First-principles data

GGA-PBEsol run on Pd2AgTe4 (Fd-3m, No. 227), Bi_Ag, substitution level 1/8 finished: electronic density of states near the Fermi level (within about 0.4 eV) = 0.557 states/eV per atom
BEEF-vdW run on Sr2Au4Ge3As (C222, No. 21), Pb_Ge (4-fold site), substitution level 1/9 finished: electronic density of states near the Fermi level (within about 0.4 eV) = 0.381 states/eV per atom
r²SCAN run on Nb5Co (Cmmm, No. 65) finished: average volume per atom = 16.6 Å³/atom
GGA-PBEsol run on NiCN2 (Cmcm, No. 63), O_N, substitution level 1/16 finished: cell parameter a = 3.072 angstrom, b-axis lattice constant = 5.285 angstrom, c-axis length = 9.226 angstrom, ⟨d_NN⟩ at the dopant site = 1.215 angstrom, ΔV/V (per-atom volumes) = 0.861 %